DFT results

According to PBE+D3(BJ), NbW2S4Se2 [Cm] has a density of states N(E) averaged over approximately E_F ± 0.2 eV of 0.344 states/eV per atom.
At the DFT-LDA level, Ti2Cd [I4/mmm] shows a density of states N(E) averaged over approximately E_F ± 0.2 eV of 0.687 states/eV per atom and a Fermi velocity averaged over the Fermi surface of 2.661 10⁵ m/s.
According to GGA-PBE, the (010) surface plane of MnCoP [Pnma] (d_slab = 5.2 Å) has a density of states N(E) averaged over approximately E_F ± 0.2 eV of 0.647 states/eV per atom, a spin polarisation near the Fermi level of -9.48 % and a max. atomic spin moment m_s of 3.147 Bohr magnetons.
At the DFT-LDA level, the (100) surface plane of monoclinic cobalt monogermanide [C2/m] (d_slab = 17.1 Å) shows a density of states N(E) averaged over approximately E_F ± 0.2 eV of 0.699 states/eV per atom.
At the PBE+D3(BJ) level, LuVS6 [Pm] shows a density of states N(E) averaged over approximately E_F ± 0.2 eV of 0.287 states/eV per atom.
At the r²SCAN level, VNbO4 [I-4m2] shows a density of states N(E) averaged over approximately E_F ± 0.2 eV of 0.246 states/eV per atom, a spin polarisation near the Fermi level of 82.19 % and a max. atomic spin moment m_s of 1.805 Bohr magnetons.
At the r2SCAN+SOC level, the (010) surface plane of ThWB4 [Cmmm] (d_slab = 9.6 Å) shows a density of states N(E) averaged over approximately E_F ± 0.2 eV of 0.341 states/eV per atom.
At the GGA-PBEsol level, the (11-20) surface of TaNbC2 [P-6m2] (7.6 Å film) shows a density of states N(E) averaged over approximately E_F ± 0.2 eV of 0.406 states/eV per atom.
At the DFT-LDA level, the (10-10) surface plane of Ti2VCN2 [P-3m1] (d_slab = 10.4 Å) (remark: doubtful) shows a density of states N(E) averaged over approximately E_F ± 0.2 eV of 0.502 states/eV per atom.
At the GGA-PBE level, PbSi4Ge5 [I-4m2] (remark: doubtful) shows a density of states N(E) averaged over approximately E_F ± 0.2 eV of 0.065 states/eV per atom.
At the r2SCAN+rVV10 level, the (110) surface of Heusler MnNi2Sb [Fm-3m] (4.2 Å film) shows a density of states N(E) averaged over approximately E_F ± 0.2 eV of 0.611 states/eV per atom, a spin polarisation near the Fermi level of -51.16 % and a max. atomic spin moment m_s of 4.052 Bohr magnetons.
At the GGA-PBE level, the (001) surface of MgAg2 [Immm] (13.3 Å film) shows a density of states N(E) averaged over approximately E_F ± 0.2 eV of 0.291 states/eV per atom.
According to PBE+rVV10L, LaIrGe3 [I4mm] has a density of states N(E) averaged over approximately E_F ± 0.2 eV of 0.314 states/eV per atom.
At the PW91 level, the (001) surface plane of MoSi2-type Au2Al (d_slab = 17.4 Å) shows a density of states N(E) averaged over approximately E_F ± 0.2 eV of 0.261 states/eV per atom.
At the GGA-PBEsol level, the (10-10) surface plane of δ′-niobium mononitride (d_slab = 7.7 Å) shows a density of states N(E) averaged over approximately E_F ± 0.2 eV of 0.469 states/eV per atom.
According to r²SCAN, fcc tin has a density of states N(E) averaged over approximately E_F ± 0.2 eV of 0.506 states/eV per atom and a Fermi velocity averaged over the Fermi surface of 15.58 10⁵ m/s.
At the GGA-PBEsol level, the (11-20) surface plane of HfZrN2 [P-6m2] (d_slab = 9.4 Å) shows a density of states N(E) averaged over approximately E_F ± 0.2 eV of 0.515 states/eV per atom.
At the GGA-PBEsol level, the (0001) surface of hcp Sc [P63/mmc] (10.2 Å film) shows a density of states N(E) averaged over approximately E_F ± 0.2 eV of 2.668 states/eV per atom.
At the r2SCAN+rVV10 level, NbWS4 [Cm] shows a density of states N(E) averaged over approximately E_F ± 0.2 eV of 0.419 states/eV per atom.
According to GGA-PBE, the (110) surface plane of half-Heusler LuPtBi (d_slab = 11.8 Å) has a density of states N(E) averaged over approximately E_F ± 0.2 eV of 0.192 states/eV per atom.
At the GGA-PBEsol level, Al2MnCu [P4/mmm] shows a density of states N(E) averaged over approximately E_F ± 0.2 eV of 0.454 states/eV per atom, a Fermi velocity averaged over the Fermi surface of 4.287 10⁵ m/s, a spin polarisation near the Fermi level of -16.40 % and a max. atomic spin moment m_s of 2.061 Bohr magnetons.
At the GGA-PBEsol level, Heusler TiFe2Sn [Fm-3m] (remark: doubtful) shows a density of states N(E) averaged over approximately E_F ± 0.2 eV of 0.136 states/eV per atom.
According to PBE+D3(BJ), a two-dimensional (2D) nanosheet of TaS2 (tantalum(IV) sulfide) [R-3m] (2-layer stack) has a density of states N(E) averaged over approximately E_F ± 0.2 eV of 0.482 states/eV per atom.
At the GGA-PBEsol level, TiVO4 [I-4m2] shows a density of states N(E) averaged over approximately E_F ± 0.2 eV of 0.526 states/eV per atom, a spin polarisation near the Fermi level of 94.41 % and a max. atomic spin moment m_s of 0.953 Bohr magnetons.
At the GGA-PBE level, rock-salt ZrN [Fm-3m] shows a density of states N(E) averaged over approximately E_F ± 0.2 eV of 0.325 states/eV per atom and a Fermi velocity averaged over the Fermi surface of 10.37 10⁵ m/s.
According to r²SCAN, L12 Ni3Fe has a density of states N(E) averaged over approximately E_F ± 0.2 eV of 0.571 states/eV per atom, a Fermi velocity averaged over the Fermi surface of 3.981 10⁵ m/s, a spin polarisation near the Fermi level of -55.56 % and a max. atomic spin moment m_s of 3.160 Bohr magnetons. In the lab, it shows an ordered moment of 3 μB (for Fe, ordered alloy, approximate value, neutron scattering).
According to GGA-PBEsol, BeTiB [P-6m2] has a density of states N(E) averaged over approximately E_F ± 0.2 eV of 0.401 states/eV per atom and a Fermi velocity averaged over the Fermi surface of 4.803 10⁵ m/s.
According to GGA-PBEsol, a film with its surfaces parallel to the (110) planes of PtCdPb (t ≈ 9 Å, outermost Cd atoms replaced with Ag) (remark: doubtful) has a density of states N(E) averaged over approximately E_F ± 0.2 eV of 0.487 states/eV per atom.
At the GGA-PBE level, a film with its surfaces parallel to the (0001) planes of Nb2Mn (t_film ≈ 11 Å, surface ∥ parent {111}_cubic, outermost Nb → Ti) shows a density of states N(E) averaged over approximately E_F ± 0.2 eV of 1.185 states/eV per atom, a spin polarisation near the Fermi level of -19.09 % and a max. atomic spin moment m_s of 1.025 Bohr magnetons.
According to GGA-PBEsol, PdPb2 [I4/mcm] has a density of states N(E) averaged over approximately E_F ± 0.2 eV of 0.526 states/eV per atom.
At the GGA-PBE level, a film with its surfaces parallel to the (0001) planes of Ag (elemental silver) (t ≈ 7 Å, outermost Ag atoms replaced with Co) shows a density of states N(E) averaged over approximately E_F ± 0.2 eV of 1.960 states/eV per atom, a spin polarisation near the Fermi level of -82.25 % and a max. atomic spin moment m_s of 1.933 Bohr magnetons.
According to r²SCAN, Cu (copper) has a density of states N(E) averaged over approximately E_F ± 0.2 eV of 0.285 states/eV per atom and a Fermi velocity averaged over the Fermi surface of 11.49 10⁵ m/s.